* trigonal ordered GaSe$_{0.375}$S$_{0.625}$ (P3m1, trigonal), neutral Vac$_{S}$ (site 3 of 5), pure-element reservoirs, 48-atom supercell: r2SCAN+D3(BJ) formation energy 3.61 eV
* CdTe (Pnma), (001) surface, 15.3 Å film: PBEsol+D3(BJ) (remark: doubtful: it includes the strain energy of another functional's geometry) surface energy γ 0.35 J/m2